{"formula": "BaSr5S3I6", "sg": "Cm", "xc": "rVV10", "formation energy [eV atom⁻¹]": -2.15}
{"formula": "La3AgO6", "sg": "P2/m", "xc": "OFR2", "remark": "doubtful: it includes the strain energy of another functional's geometry", "formation energy [eV atom⁻¹]": -2.79}